Computed values

According to r2SCAN+rVV10, tetragonal Li$_{2}$PbZnO$_{4}$ (space group I$\bar{4}$2m, #121) has a mass density of 6.08 g/cm³ and a cohesive energy of 4.03 eV atom⁻¹. According to r2SCAN+rVV10, Cs2Ag2IBr3 (space group P-4m2) has a mass density of 4.99 g/cm³, an energy relative to competing phases of 22 meV per atom and a cohesive energy of 2.91 eV atom⁻¹. At the r2SCAN level, Na3Mg2SbO6 (space group C2/m) shows a mass density of 4.23 g/cm³, an energy relative to competing phases of -39 meV per atom and a cohesive energy of 4.44 eV atom⁻¹. At the PBE level, hexagonal BaAu$_{2}$ (space group P6/mmm, #191) shows a mass density of 10.10 g/cm³, an energy relative to competing phases of -130 meV per atom, a cohesive energy of 3.42 eV atom⁻¹ and an electronic DOS g(E$_{F}$) of 0.32 per eV per atom.